Q: What does r2SCAN give for nickel impurity at the (10-13)[1-210] symmetric tilt boundary in hexagonal close-packed ruthenium (one solute atom per 0.67 nm²) (remark: not checked against measurements; the host has moments that may be an artifact)?
A: The E(solute at its as-cleaved free-surface site) − E(solute on a substitutional site in bulk Ru) is -0.65 eV.

Q: What does r2SCAN give for silicon at the coincidence-site-lattice interface between ruthenium (0001) and titanium (0001) (one solute atom per 1.01 nm², matched at 16:13 surface cells, rotated by 13.9°, Ti strained by 2.2% and 2.2%) (remark: not checked against measurements; an idealized interface, with no sites tried inside the Ti; a lower structure may exist; the conductor would break within itself first)?
A: The solute segregation energy to the free Ru fracture surface relative to a substitutional site in bulk Ru (negative if bound) is -1.22 eV.

Task: estimate the r2SCAN result for Mg solute at the Ru(0001)∥bcc-Ta(110) CSL interface (one solute atom per 0.76 nm², matched at 6:5 surface cells, rotated by 19.5°, Ta strained by 0.2% and -1.8%) (remark: not checked against measurements; an idealized interface, with no sites tried inside the Ta; the conductor would break within itself first).
Answer: solute segregation energy to the free Ru fracture surface relative to a substitutional site in bulk Ru (negative if bound) -1.71 eV

Task: estimate the r2SCAN result for silver segregated at the Ru(0001)∥N-terminated WC-type TaN(0001) coincidence interface (one solute atom per 1.01 nm², matched at 16:13 surface cells, rotated by 13.9°, TaN strained by 2.2% and 2.2%) (remark: not checked against measurements; an idealized interface, with no sites tried inside the TaN; the fracture surfaces are metastable).
Answer: solute segregation energy to the free Ru fracture surface relative to a substitutional site in bulk Ru (negative if bound) -1.92 eV